Calculated properties

## (11-20)-oriented KTe surface (P6_3/mmc), 5.6 Å film
r2SCAN results
CBM depth below vacuum: 2.09 eV

## RbInBiH (R3m), neutral H vacancy, 32-atom cell
r2SCAN results
average nearest-neighbor outward relaxation at the defect site: -0.174 Å
largest atomic shift in the host crystal: 0.174 Å

## (100)-oriented Pd7Ni5 surface (C2/m), 16.3 Å film
PBEsol results
γ_surf: 1.96 J m⁻²

## BeZnS2 (I-42d), Cu-on-Zn substitution, 1 in 8
MS-B86bl results
remark: doubtful
total magnetization of the cell: 0.997 Bohr magnetons

## (110)-oriented La8PtAu2 surface (C2/m), 10.0 Å film
HSE12s results
calculated energy gap: 0.00 eV

## Hf2TaNbO8 (Cmm2)
HSE12 results
D(E) averaged from about 0.4 eV below to about 0.4 eV above EF: 0.286 states/eV per atom

## (010)-oriented InGaB2As4 surface (P1), 9.2 Å film
HSE06 results
γ_surf: 0.52 J m⁻²

## ZrTiSe4 (P2/m)
LDA results
D(E) averaged from about 0.4 eV below to about 0.4 eV above EF: 0.311 states/eV per atom